wurtzite gallium nitride (P6<sub>3</sub>mc), W<sub>i</sub> defect, net spin 0 μB at charge +4 and 1 μB at charge +3, in a metastable form at charge +4; DD-r²SCAN + one-dimensional multiphonon theory with HSE06 coupling (remark: the repulsion is overstated; depends on where the coupling is taken; such values missed their lab check badly, and real capture can be far faster); direct non-radiative multiphonon capture cross-section for holes at 300 K, defect initially in charge state +3 1.6e-22 cm²
am-InGaZnO<sub>4</sub>, O atom (bonded to 2 In and 1 Zn at 1.92 to 2.07 Å), defect-free, quenched sample 8; r2SCAN (remark: such values missed their lab check; a learned potential made the glass); NQCC C_Q for ¹⁷O 5.11 MHz; electric field gradient asymmetry parameter 0.54
the aqueous reaction H2O + H16Si10 (SMILES [SiH2]1[SiH]2[SiH2][SiH]3[SiH2][SiH]1[SiH2][SiH]([SiH2]2)[SiH2]3) → H16OSi10 (SMILES O[SiH]1[SiH]2[SiH2][SiH]3[SiH2][SiH]([SiH2]2)[SiH2][SiH]1[SiH2]3) + H2, undissociated molecules at 1 mol/L in pure water, no explicit solvent; ωB97M-V/C-PCM//B3LYP-D4 (remark: checked against only a few measurements); Gibbs free energy of reaction at 25 °C -51.5 kJ mol⁻¹
Mo in place of one Si atom 4.5 Å below the Si-terminated hexagonal MoSi2(10-11) surface; rev-vdW-DF2 (remark: this method missed its lab check on pure metals); substitution energy E<sub>sub</sub> (Mo on the Si site, elemental solid reference states) 2.26 eV
Ir(EtCp)(chd) adsorbed on Ir(111) precovered with 1.2 (EtCp) per nm², 1.61 nm² cell, chd: 1,3-cyclohexadiene; RPBE//rev-vdW-DF2 (remark: the same calculation in rev-vdW-DF2 missed its lab check on clean surfaces); adsorption energy E<sub>ads</sub> (negative = bound) 1.02 eV; change in adsorbate binding energy from the clean surface (positive = weakened, negative = strengthened) 0.47 eV
indium gallium oxide (amorphous, 1 In per 1 Ga), H atom (neighbours Ga at 1.64 Å (which has 4 O), In at 2.14 Å (5 O); nearest O at 2.49 and 2.56 Å) at an O vacancy holding one H (charge 0; as H on metal; the missing O was bonded to 1 In and 2 Ga; nearest metals In at 1.6 Å, Ga at 2.0 Å, Ga at 2.7 Å, Ga at 3.5 Å and In at 3.7 Å); LAK on r²SCAN geometries (remark: a learned potential made the glass; this form is never the stable one in HSE06); integrated s spin density within the atom's PAW sphere 0.004 electrons
amorphous phase of In-Ga-Zn-O with 1:1:2 cation stoichiometry, O atom (bonded to 1 In, 1 Ga and 2 Zn; 3.24 Å from the defect) at interstitial H (charge +1; as a hydroxyl; nearest metals Zn at 2.5 Å, Zn at 2.6 Å, In at 2.7 Å, In at 2.8 Å and Ga at 2.9 Å); LAK on r²SCAN geometries (remark: such values missed their lab check; a learned potential made the glass; includes a lasting rearrangement of the glass); NQCC C_Q for ¹⁷O 2.51 MHz
gas-phase reaction Pd(dmap)2 → Pd(dmap) + dmap, dmap: 1-dimethylamino-2-propoxo; a collision-limit estimate on PBE0-D3(BJ) (remark: not checked against measurements); log₁₀ of the upper-bound high-pressure-limit rate coefficient in s⁻¹ at 200 °C -19.0; log₁₀ of the upper-bound high-pressure-limit rate coefficient in s⁻¹ at 300 °C -11.7; log₁₀ of the upper-bound high-pressure-limit rate coefficient in s⁻¹ at 400 °C -6.6
elementary step CNH<sub>2</sub>* → CNH* + H* at the Al/Rh-terminated (110) surface of RhAl; harmonic transition-state theory on rev-vdW-DF2 (remark: this method missed its lab check on barriers; a much lower path may exist); log10(k<sub>f</sub>/s⁻¹) at 200 °C 0.4; log10(k<sub>f</sub>/s⁻¹) at 300 °C 2.6; log10(k<sub>f</sub>/s⁻¹) at 400 °C 4.2; 300 °C reverse rate constant per site at unit coverages, log10(k/s⁻¹) -1.3
surface reaction CCHCHCHCC_ads → CCHCHCHC_ads + C<sub>ads</sub> at the Al/Sc-terminated (111) surface of Al<sub>3</sub>Sc; rev-vdW-DF2 (remark: this method missed its lab check); transition-state energy relative to the adsorbed reactant 0.67 eV
a rearranged form of fluorinated wurtzite ZnO(10-10), with F, after adsorbing 4.5 HF per nm², 1.34 nm² cell; r²SCAN+rVV10 (remark: a rebuilt layer, which a real surface needn't reach); valence band maximum of the slab's upper half relative to vacuum -7.17 eV; E<sub>CBM</sub> − E<sub>vac</sub> for the slab's top half -5.15 eV
SiMe3F adsorbed on α-quartz SiO2(0001) with 9.7 geminal silanols per nm², coverage 0.70 per nm², intact; rev-vdW-DF2//r²SCAN+rVV10 (remark: the same calculation in r2SCAN+rVV10 missed its lab check); adsorption energy (negative if bound) -0.39 eV
SiHMe3 adsorbed on β-Si3N4(0001) with 6.0 OH and 6.0 NH per nm², coverage 0.67 per nm², intact; r²SCAN+rVV10 (remark: not checked against measurements; the surface is metastable, as it has a lower form); adsorption energy (negative if bound) -0.58 eV
amorphous phase of In-Ga-Zn-O with 3:1:1 cation stoichiometry, In atom (bonded to 6 O; 2.60 Å from the defect) at interstitial H (charge +1; as a hydroxyl; nearest metals In at 2.6 Å, In at 2.6 Å, In at 2.8 Å, In at 2.9 Å and In at 3.1 Å); r2SCAN (remark: not checked against measurements; a learned potential made the glass; without the cell's charged background, about 0.2 eV higher per unit of positive charge; with the core hole its sign may differ); initial-state In 1s core-level binding energy shift relative to the In average in the defect-free film 0.34 eV; In 1s binding energy shift without final-state effects, relative to the same atom in the absence of the defect 0.29 eV
a-HfO<sub>2</sub> with a surface OH coverage of 6.7 per nm², reaction OH* + CF3COOH → O2CCF3* + H2O, 1.19 nm² cell, gas at 10 Pa; transition-state theory on HSE06-D3(BJ)//r²SCAN+rVV10 (remark: not checked against measurements; an upper limit; one patch of a glass that a learned potential made; with estimated vibrations); E<sub>A</sub> (Arrhenius) for volatile product desorption at 250 °C 0.59 eV; log10(k<sub>des</sub>/s⁻¹) of the gaseous product at 250 °C 10.1
MoOI<sub>4</sub>_ads → MoI<sub>4</sub>_ads + O_ads on silicon-terminated Mo<sub>3</sub>Si(110); optB88-vdW//rev-vdW-DF2 (remark: this method puts whole depositions too far uphill); reaction energy for separately adsorbed reactants and products -0.40 eV